HSE06 on r2SCAN geometries predicts that an In atom (neighbours O at 2.11, 2.16, 2.16, 2.18 and 2.27 Å; nearest metal Zn at 3.05 Å; 2.26 Å from the defect) at an O vacancy (charge +1; the missing O was bonded to 3 In and 1 Ga; nearest metals In at 2.1 Å, In at 2.3 Å, Ga at 2.3 Å, In at 2.5 Å and Ga at 3.4 Å) in amorphous-phase InGaZnO4 (remark: not checked against measurements; a learned potential made the glass; it may ionize in a larger cell; this method's Ga and In couplings were 30 to 70% too small in two measured radicals; the isotropic part lacks core polarization; this form is never the stable one in HSE06) has an isotropic ¹¹⁵In hyperfine coupling of 924 MHz, a principal ¹¹⁵In hyperfine value (smallest in size) of 906 MHz, a principal ¹¹⁵In hyperfine value (middle in size) of 908 MHz and a principal ¹¹⁵In hyperfine value (largest in size) of 960 MHz.